| Crystal | Space group | System | Functional | Remark | Result |
|---|---|---|---|---|---|
| alpha-As2Te3 | C2/m, #12 | lead dopant on an arsenic site (Pb(As)), 4i site, CN = 3 (Te), d_avg = 2.67 Å, each μ equal to that of the pure element | r2SCAN+rVV10 with HSE06 band edges | not checked against measurements | midgap formation energy -0.64 eV; stable charge state q at midgap EF -1 e |
| GaP | - | iridium dopant on a gallium site (Ir(Ga)), each chemical potential set to the energy per atom of the pure element | rev-vdW-DF2 with HSE06 band edges | not checked against measurements | midgap formation energy 1.64 eV; stable charge state q at midgap EF 0.00 e |
| orthorhombic Sb2Se3 | Pnma, #62 | barium dopant on an antimony site (Ba(Sb)), 4c site, 6 selenium neighbours, average distance 2.95 Å, chemical potentials fixed at the pure-element values | r2SCAN+rVV10 with HSE06 band edges | not checked against measurements | midgap formation energy -3.91 eV; stable charge state q at midgap EF -1 e |
| alpha-quartz GeO₂ | P3₁21 | substitutional gadolinium on the germanium site, μi = μi(pure element) for every species | DFT-HSE06 | the guest's 4f shell is frozen; not checked against measurements | midgap formation energy -1.56 eV; stable charge state q at midgap EF -1 e; defect formation energy of the +3 charge state for EF at the valence band edge -5.21 eV; defect formation energy of the +2 charge state for EF at the valence band edge -4.54 eV; defect formation energy of the +1 charge state for EF at the valence band edge -2.77 eV; defect formation energy of the -1 charge state for EF at the valence band edge 1.23 eV |
| MgZnO2 | Pmc21, #26 | bismuth dopant on a zinc site (Bi(Zn)), atomically ordered alloy, each species in equilibrium with its pure elemental phase | rev-vdW-DF2 with HSE06 band edges | not checked against measurements | midgap formation energy 1.60 eV; stable charge state q at midgap EF 1 e |
| rhombohedral Bi2Te3 | R-3m, #166 | interstitial titanium (Ti(i)), each chemical potential set to the energy per atom of the pure element | r2SCAN+rVV10 with HSE06 band edges | a lower state may be missing; not checked against measurements | midgap formation energy -0.56 eV; stable charge state q at midgap EF 2 e |
| normal spinel MgAl2O4 | - | tin dopant on a magnesium site (Sn(Mg)), each chemical potential set to the energy per atom of the pure element | DFT-HSE06 | not checked against measurements | midgap formation energy 5.27 eV; stable charge state q at midgap EF 2 e; defect formation energy of the +2 charge state for EF at the valence band edge -1.91 eV; defect formation energy of the +1 charge state for EF at the valence band edge 2.19 eV; defect formation energy of the 0 charge state for EF at the valence band edge 6.73 eV |
| cubic BAs | F-43m, #216 | bismuth dopant on a boron site (Bi(B)), each chemical potential set to the energy per atom of the pure element | rev-vdW-DF2 with HSE06 band edges | not converged with the cell's size; not checked against measurements | midgap formation energy 6.23 eV; stable charge state q at midgap EF 1 e |
| 2H-MoTe2 | P63/mmc, #194 | potassium dopant on a molybdenum site (K(Mo)), each chemical potential set to the energy per atom of the pure element | r2SCAN+rVV10 with HSE06 band edges | not checked against measurements | midgap formation energy 3.83 eV; stable charge state q at midgap EF -1 e |
| Ga3AlP4 | P-43m, #215 | interstitial hydrogen (H(i)), atomically ordered alloy, each species in equilibrium with its pure elemental phase | DFT-HSE06 | a lower state may be missing; not checked against measurements | midgap formation energy 1.48 eV; stable charge state q at midgap EF 1 e; defect formation energy of the +1 charge state for EF at the valence band edge 0.34 eV; defect formation energy of the -1 charge state for EF at the valence band edge 2.92 eV |
| Si2CN4 | Aea2 | Cu on Si's site, with the pure elements as reservoirs | r2SCAN with HSE06 band edges | not checked against measurements | midgap formation energy 6.02 eV; stable charge state q at midgap EF -2 e |
| GaAl3P4 | P-43m, #215 | ruthenium dopant on a gallium site (Ru(Ga)), atomically ordered alloy, each species in equilibrium with its pure elemental phase | rev-vdW-DF2 with HSE06 band edges | not checked against measurements | midgap formation energy 2.39 eV; stable charge state q at midgap EF 0.00 e |